We ran HSE06+D3 on Ag$_{2}$TeI$_{6}$ (R$\bar{3}$, rhombohedral) and found that its computed band gap is 2.33 eV.

We ran HSE03 on pyrite-type nickel diarsenide (Pa$\bar{3}$, cubic) and found that its computed band gap is 0.00 eV. When NiAs2 (β, rammelsbergite, marcasite type, Pnnm) is measured, the band gap is 0.05 eV (ceramic, thermal gap, approximate, from data at 400-500 K, resistivity vs temperature).

We ran HSE06 on ditantalum silicide (I4/mcm, tetragonal) (under biaxial strain of +1.5% in the (001) plane) and found that its computed band gap is 0.00 eV. Measurements on unstrained Ta2Si (I4/mcm) find a band gap of 0 eV (metallic, no gap).

When Be$_{2}$LiNaSb$_{2}$ (P$\bar{3}$m1, trigonal) (uniaxial [11$\bar{2}$0] strain of +2.4%) is calculated with GGA-PBEsol, the computed band gap is 0.67 eV.

We ran GGA-PBEsol on Ca5VO6 (C2/m) (+2% uniaxial strain along [010], other dimensions held) (remark: not the ground state) and found that its computed band gap is 0.38 eV.

We ran HSEsol on PtNi (P4/mmm, tetragonal) (constrained to the RuPt lattice) and found that its computed band gap is 0.00 eV. In the lab, unstrained Pt0.5Ni0.5 (alloy, disordered fcc, Fm-3m) shows a band gap of 0 eV (a metal, no gap).

We ran DD-r2SCANH on AuSrO$_{2}$ (C2/m, monoclinic) and found that its computed band gap is 3.27 eV.

When Zn$_{2}$BaSb (P4mm, tetragonal) is calculated with HISS, the computed band gap is 0.00 eV.

When ZrSnCl$_{6}$ (R$\bar{3}$, rhombohedral) (+1.6% [0001] uniaxial strain, lateral dimensions fixed) is calculated with GLLB-SC, the computed band gap is 3.93 eV.

When Li$_{6}$SbAs (P$\bar{3}$m1, trigonal) (2/2 SL) is calculated with HSE06, the computed band gap is 0.85 eV.

We ran DD-RSH-CAM+SOC on TlRbGe$_{2}$Cl$_{6}$ (R3, rhombohedral) and found that its computed band gap is 3.46 eV.

When Zn$_{3}$LaMg$_{4}$ (P4/mmm, tetragonal) is calculated with HISS, the computed band gap is 0.00 eV.

When RbCl$_{3}$ (R$\bar{3}$m, rhombohedral) (constrained to the KCl$_{3}$ lattice) is calculated with GGA-PBEsol, the computed band gap is 2.56 eV.

We ran r2SCAN+D3(BJ) on Na$_{2}$FrAsTe$_{4}$ (I$\bar{4}$2m, tetragonal) and found that its computed band gap is 0.57 eV.

When famatinite Cu$_{3}$SbS$_{4}$ (I$\bar{4}$2m, tetragonal) is calculated with TM, the computed band gap is 0.00 eV. Experimentally, it has a band gap of 0.74 eV (famatinite, 298 K).

We ran r2SCAN+SOC on Zn$_{4}$HgSeTe$_{4}$ (Cm, monoclinic) and found that its computed band gap is 0.74 eV.

We ran HSE12s+SOC on Ga$_{2}$AlB$_{2}$P$_{5}$ (R3m, rhombohedral) (at 1.5 gigapascals) and found that its computed band gap is 1.35 eV.

We ran HSE06 on PbSnSeTe (Amm2) (-1% biaxial strain in the (010) plane) (remark: doubtful: the k-points may have missed a band edge, or a crossing of bands) and found that its computed band gap is 0.42 eV.

We ran LDA on AgLaMgP$_{2}$ (Cm, monoclinic) and found that its computed band gap is 0.74 eV.

When zinc titanium nitride (I$\bar{4}$2d, tetragonal) (under biaxial strain of +3% in the (001) plane) is calculated with HSE06, the computed band gap is 2.92 eV.

We ran HISS+SOC on Ta4NbW5 (P4/mmm) and found that its computed band gap is 0.00 eV.

We ran r2SCAN+D3(BJ)-ATM on Ir$_{2}$SbAsSe$_{2}$ (P2$_{1}$, monoclinic) (uniaxial [001] strain of -2.25%) and found that its computed band gap is 1.26 eV.

When AlYC (Cmcm, orthorhombic) is calculated with GGA-PBEsol, the computed band gap is 0.00 eV.

We ran HISS on AuYC$_{2}$ (Amm2, orthorhombic) and found that its computed band gap is 0.00 eV.

When InGaPSb (P3m1) is calculated with HSE06, the computed band gap is 0.58 eV.

We ran WC on BiBa (P$\bar{6}$2m, hexagonal) and found that its computed band gap is 0.00 eV.

When lead disulfide (Fd$\bar{3}$m, cubic) (constrained to the SnS$_{2}$ lattice) is calculated with HSE06, the computed band gap is 0.84 eV.

We ran N12 on Mg$_{6}$S$_{5}$ (C2/m, monoclinic) and found that its computed band gap is 1.31 eV.

When MoNbSeTe$_{3}$ (P3m1, trigonal) (under biaxial strain of -3% in the (0001) plane) is calculated with HSE06, the computed band gap is 0.00 eV.

When SnAl$_{4}$SiS$_{2}$ (I$\bar{4}$, tetragonal) is calculated with HSE06, the computed band gap is 1.34 eV.

We ran HSE06 on ScLiSTe (P3m1, trigonal) (constrained to the LiLuSTe lattice) and found that its computed band gap is 2.10 eV.

We ran vdW-DF3-opt2 on Al6As5Sb (P3m1) and found that its computed band gap is 0.57 eV.